{"compound": "Ti2NbN3", "space_group": "I4/mmm", "system": "W substituting for Nb, 1-in-5 replacement", "method": "PBEsol", "lattice constant a [Å]": 3.018, "lattice constant c [Å]": 12.77, "mean distance from the doped site to its 6 nearest neighbours [Å]": 2.123, "change in volume per atom [%]": -0.529}
{"compound": "AgO", "system": "(101) slab, approximately 8 Å thick, with Se on the outermost O sites", "method": "PBEsol", "mean distance to the nearest neighbour [Å]": 2.134, "height between the outermost atoms [Å]": 8.548, "distance from a replaced site to the nearest atom of the rest of the film [Å]": 2.416}